AgGaY2 (No. 225)
functional: PBEsol
volume: 23 Å³/atom

In2Al3N5 (R3m), at 15 GPa
functional: PBEsol
volume: 11 Å³/atom

BiAlSb2S6 (R3m)
functional: r²SCAN+D3(BJ)
volume: 23 Å³/atom

AsAu3Se4 (No. 215)
functional: HSE06
volume: 23 Å³/atom